At the r²SCAN+rVV10 shifted to the HSE06 gap level, C12H8F2OS (P-1) shows a direct absorption edge (α = 1 μm⁻¹) of 3.86 eV, a calculated absorption onset relative to the band gap of 0.09 eV, a direct absorption edge (α = 10 μm⁻¹) of 3.89 eV, an optical absorption coefficient for vertical transitions at a wavelength of 589 nm of 0.00 per μm and a η_max of an ideal 0.5 μm thick solar cell (direct transitions only) of 0.2 %.

At the r²SCAN shifted to the HSE06 gap level, orthorhombic K₃LiP₂O₇ (#20) shows a direct absorption edge (α = 1 μm⁻¹) of 8.14 eV, a calculated absorption onset relative to the band gap of 1.26 eV, a direct absorption edge (α = 10 μm⁻¹) of 8.78 eV, an optical absorption coefficient for vertical transitions at a wavelength of 589 nm of 0.00 per μm and a η_max of an ideal 0.5 μm thick solar cell (direct transitions only) of 0.0 %.

According to r²SCAN shifted to the HSE06 gap, monoclinic CsGaTiO₄ (#8) has a direct absorption edge (α = 1 μm⁻¹) of 5.76 eV, a calculated absorption onset relative to the band gap of 0.13 eV, a direct absorption edge (α = 10 μm⁻¹) of 6.23 eV, an optical absorption coefficient for vertical transitions at a wavelength of 589 nm of 0.00 per μm and a η_max of an ideal 0.5 μm thick solar cell (direct transitions only) of 0.0 %.

At the r²SCAN+rVV10 shifted to the HSE06 gap level, monoclinic Na₂Sn₃Br₈ (#12) shows a direct absorption edge (α = 1 μm⁻¹) of 3.23 eV, a calculated absorption onset relative to the band gap of 0.11 eV, a direct absorption edge (α = 10 μm⁻¹) of 3.61 eV, an optical absorption coefficient for vertical transitions at a wavelength of 589 nm of 0.00 per μm and a η_max of an ideal 0.5 μm thick solar cell (direct transitions only) of 2.6 %.

According to r²SCAN+rVV10 shifted to the HSE06 gap, tetragonal AcOI (#129) has a direct absorption edge (α = 1 μm⁻¹) of 5.21 eV, a calculated absorption onset relative to the band gap of 0.40 eV, a direct absorption edge (α = 10 μm⁻¹) of 5.66 eV, an optical absorption coefficient for vertical transitions at a wavelength of 589 nm of 0.00 per μm and a η_max of an ideal 0.5 μm thick solar cell (direct transitions only) of 0.0 %.

According to r²SCAN+rVV10 shifted to the HSE06 gap, monoclinic C₉H₈Cl₂O (#14) has a direct absorption edge (α = 1 μm⁻¹) of 3.99 eV, a calculated absorption onset relative to the band gap of 0.24 eV, a direct absorption edge (α = 10 μm⁻¹) of 4.08 eV, an optical absorption coefficient for vertical transitions at a wavelength of 589 nm of 0.00 per μm and a η_max of an ideal 0.5 μm thick solar cell (direct transitions only) of 0.1 %.

According to r²SCAN shifted to the HSE06 gap, triclinic Ba₂CuMgSb₂F₁₄ (#2) has a direct absorption edge (α = 1 μm⁻¹) of 6.61 eV, a calculated absorption onset relative to the band gap of 2.76 eV, a direct absorption edge (α = 10 μm⁻¹) of 7.41 eV, an optical absorption coefficient for vertical transitions at a wavelength of 589 nm of 0.00 per μm and a η_max of an ideal 0.5 μm thick solar cell (direct transitions only) of 0.0 %.

According to r²SCAN+rVV10 shifted to the HSE06 gap, monoclinic C₁₂H₆Li₂O₄ (#14) has a direct absorption edge (α = 1 μm⁻¹) of 3.29 eV, a calculated absorption onset relative to the band gap of 0.02 eV, a direct absorption edge (α = 10 μm⁻¹) of 3.31 eV, an optical absorption coefficient for vertical transitions at a wavelength of 589 nm of 0.00 per μm and a η_max of an ideal 0.5 μm thick solar cell (direct transitions only) of 2.3 %.

At the r²SCAN+rVV10 shifted to the HSE06 gap level, triclinic KPuSn₂Cl₈ (#2) shows a direct absorption edge (α = 1 μm⁻¹) of 4.62 eV, a calculated absorption onset relative to the band gap of 1.30 eV, a direct absorption edge (α = 10 μm⁻¹) of 5.81 eV, an optical absorption coefficient for vertical transitions at a wavelength of 589 nm of 0.00 per μm and a η_max of an ideal 0.5 μm thick solar cell (direct transitions only) of 0.5 %.

According to r²SCAN+rVV10 shifted to the HSE06 gap, triclinic C₁₀H₉O₃N₂Cl·H₂O (#1) has a direct absorption edge (α = 1 μm⁻¹) of 3.78 eV, a calculated absorption onset relative to the band gap of 0.00 eV, a direct absorption edge (α = 10 μm⁻¹) of 3.84 eV, an optical absorption coefficient for vertical transitions at a wavelength of 589 nm of 0.00 per μm and a η_max of an ideal 0.5 μm thick solar cell (direct transitions only) of 0.3 %.

According to r²SCAN shifted to the HSE06 gap, trigonal K₂Cr₂HAsO₁₀ (#145) has a direct absorption edge (α = 1 μm⁻¹) of 4.41 eV, a calculated absorption onset relative to the band gap of 0.02 eV, a direct absorption edge (α = 10 μm⁻¹) of 4.56 eV, an optical absorption coefficient for vertical transitions at a wavelength of 589 nm of 0.00 per μm and a η_max of an ideal 0.5 μm thick solar cell (direct transitions only) of 0.0 %.

According to r²SCAN+rVV10 shifted to the HSE06 gap, monoclinic C₁₂H₁₉NO₇ (#4) has a direct absorption edge (α = 1 μm⁻¹) of 6.11 eV, a calculated absorption onset relative to the band gap of 0.01 eV, a direct absorption edge (α = 10 μm⁻¹) of 6.43 eV, an optical absorption coefficient for vertical transitions at a wavelength of 589 nm of 0.00 per μm and a η_max of an ideal 0.5 μm thick solar cell (direct transitions only) of 0.0 %.

According to r²SCAN+rVV10 shifted to the HSE06 gap, CH3Cl3Te (P21/c) has a direct absorption edge (α = 1 μm⁻¹) of 4.08 eV, a calculated absorption onset relative to the band gap of 0.11 eV, a direct absorption edge (α = 10 μm⁻¹) of 4.32 eV, an optical absorption coefficient for vertical transitions at a wavelength of 589 nm of 0.00 per μm and a η_max of an ideal 0.5 μm thick solar cell (direct transitions only) of 0.0 %.

According to r²SCAN+rVV10 shifted to the HSE06 gap, SrHgSiS4 (Ama2) has a direct absorption edge (α = 1 μm⁻¹) of 3.47 eV, a calculated absorption onset relative to the band gap of 0.53 eV, a direct absorption edge (α = 10 μm⁻¹) of 3.67 eV, an optical absorption coefficient for vertical transitions at a wavelength of 589 nm of 0.00 per μm and a η_max of an ideal 0.5 μm thick solar cell (direct transitions only) of 1.2 %.

According to r²SCAN+rVV10 shifted to the HSE06 gap, triclinic (B₂H₄Br₂)(H₂) (#2) has a direct absorption edge (α = 1 μm⁻¹) of 5.20 eV, a calculated absorption onset relative to the band gap of 0.04 eV, a direct absorption edge (α = 10 μm⁻¹) of 5.48 eV, an optical absorption coefficient for vertical transitions at a wavelength of 589 nm of 0.00 per μm and a η_max of an ideal 0.5 μm thick solar cell (direct transitions only) of 0.0 %.

At the r²SCAN shifted to the HSE06 gap level, Cs2NaRuOF5 (I4mm) shows a direct absorption edge (α = 1 μm⁻¹) of 3.74 eV, a calculated absorption onset relative to the band gap of 0.39 eV, a direct absorption edge (α = 10 μm⁻¹) of 5.65 eV, an optical absorption coefficient for vertical transitions at a wavelength of 589 nm of 0.00 per μm and a η_max of an ideal 0.5 μm thick solar cell (direct transitions only) of 0.4 %.